DFT results

According to HISS, a sheet of Sn3S5Se (P31m) (2 layers) (remark: doubtful) has an ionization potential (IP) of 7.38 eV.
At the PET-OMAD-S (machine-learned potential) level, SrAuSbSe$_3$ (P2$_1$/m) shows a lowest optical phonon frequency at Γ (imaginary shown as negative) of 25.22 cm⁻¹.
At the DFT-PBEsol level, Au$_4$Sn (I4/m) shows a B$_0$ of 138 GPa.
At the DFT-HSE06 level, In$_2$Ga$_5$GeP$_2$As$_6$ (Amm2) (two widely spaced dopants) (remark: doubtful: it includes the strain energy of another functional's geometry) shows an E$_{int}$ of the pair (< 0 for attraction) of -0.178 eV.